First-principles data

1. InGaZnO4 in the amorphous state, Zn atom (neighbours O at 1.91, 1.93, 2.09, 2.14 and 2.35 Å; nearest metal In at 2.96 Å; 2.59 Å from the defect) at interstitial H (charge +1; as a hydroxyl; nearest metals Zn at 2.4 Å, Zn at 2.5 Å, Zn at 2.6 Å, In at 2.7 Å and Zn at 2.9 Å): LAK ΔSCF on r²SCAN geometries (remark: not checked against measurements; a learned potential made the glass; includes a lasting rearrangement of the glass; without the cell's charged background, about 0.2 eV higher per unit of positive charge) core-level Zn 2p binding-energy shift (relative to its element's mean in the defect-free film) -0.37 eV